DFT results

Formula, Space group, System, experimental value, Theory, Computed direct band gap [eV]
C6H2F4O2, P21/c, -, -, r2SCAN+rVV10, 3.267
La2Sn2O7, Fd-3m, -3% strain applied along the [110] axis, "unstrained La2Sn2O7 (pyrochlore, Fd-3m): band gap 4.3 eV", DFT (r2SCAN), 3.568
MgSbTe2I, C2/m, -, -, GW (G0W0@r2SCAN), 2.091
In2Al3N5, C2/m, "biaxial ε∥ = +2%, (001) plane", -, hybrid DFT (HSE06), 3.295
Sr4SSe3, P4/mmm, -, -, DFT (PBEsol), 2.041
CF5NS2, P-1, -, -, optPBE-vdW, 3.423
GaS2, P-1, -, -, DSH, 2.766
TeF6, Im-3m, at 6 gigapascals, -, evGW0@r2SCAN, 11.08
In7P4As3, R3m, R3m order with 43% unlike pairs, -, GW (G0W0@r2SCAN), 0.757
Zn2PN3, Cmc21, -, -, rSCAN, 3.922
Bi2TaPO8, P2/c, -, -, hybrid DFT (HSE06), 5.287
C6H16B2Cl4N2, P-1, -, -, PBE0, 8.315